Simulation summary

r²SCAN gives Mo4Rh3Ir2 (C2/m) a calculated band gap in the presence of spin-orbit coupling of 0.00 eV.

r²SCAN predicts that MoPt2Cu (P4/mmm) has a calculated band gap in the presence of spin-orbit coupling of 0.00 eV.